Computed values

A kink in the step along [1-11] on the (110) surface of W (space group Im-3m) (unreconstructed, from the vicinal (13 11 -4) and (11 7 -2) surfaces with kinks 9.1 and 7.3 Å apart and terraces 9.3 and 8.7 Å wide, mean of its two sorts of kink) was studied in RPBE on rescaled PBEsol geometries (remark: the same calculation in r2SCAN+rVV10 missed its lab check), where its kink energy equals 412 meV, its average thermal kink spacing estimated at 25 °C for non-interacting kinks equals 1.3e+06 nm, its average thermal kink spacing estimated at 200 °C for non-interacting kinks equals 3400 nm and its average thermal kink spacing estimated at 400 °C for non-interacting kinks equals 170 nm.
Within PBEsol, a kink in the [1̄11]-directed step bounding the (211) terrace of Mo (molybdenum) (space group Im3̄m) (calculated on vicinal (15 7 10) with 11.6 Å wide terraces and a kink–kink distance of 8.1 Å, no reconstruction) (remark: not checked against measurements; not converged with the slab's thickness or the k-mesh; depends on the convention for the step's length, here its perpendicular projection) is found to have a kink energy of one of the two inequivalent kinks of 219 meV.
Within RPBE on rescaled PBEsol geometries, a kink in the [11̄0]-directed step bounding the (110) terrace of Cu (copper) (space group Fm3̄m) (calculated on vicinal (10 11 2̄) with 9.4 Å wide terraces and a kink–kink distance of 10.1 Å, no reconstruction) (remark: the same calculation in r2SCAN+rVV10 missed its lab check; not converged with the slab's thickness or the k-mesh) is found to have a kink energy of 138 meV, an average thermal kink spacing estimated at 25 °C for non-interacting kinks of 27 nm, an average thermal kink spacing estimated at 200 °C for non-interacting kinks of 4.0 nm and an average thermal kink spacing estimated at 400 °C for non-interacting kinks of 1.6 nm.
Within LDA on rescaled PBEsol geometries, a kink in the close-packed A ledge with a square microfacet on the (111) surface plane of Rh (rhodium) (space group Fm3̄m) (modeled as a stepped and kinked (15 13 23) surface, not reconstructed, inter-kink distance = 12.0 Å, terrace width = 8.7 Å) (remark: the same calculation in r2SCAN+rVV10 missed its lab check; not converged with the slab's thickness or the k-mesh) is found to have a kink energy of 251 meV, an average thermal kink spacing estimated at 25 °C for non-interacting kinks of 2300 nm, an average thermal kink spacing estimated at 200 °C for non-interacting kinks of 63 nm and an average thermal kink spacing estimated at 400 °C for non-interacting kinks of 10 nm.
Within LDA on rescaled PBEsol geometries, a kink in the [011]-directed step bounding the (100) terrace of Al (aluminum) (space group Fm3̄m) (calculated on vicinal (11 2̄ 1) with 10.4 Å wide terraces and a kink–kink distance of 8.5 Å, no reconstruction) (remark: the same calculation in r2SCAN+rVV10 missed its lab check; not converged with the slab's thickness or the k-mesh) is found to have a kink energy of 122 meV, an average thermal kink spacing estimated at 25 °C for non-interacting kinks of 17 nm, an average thermal kink spacing estimated at 200 °C for non-interacting kinks of 3.1 nm and an average thermal kink spacing estimated at 400 °C for non-interacting kinks of 1.4 nm.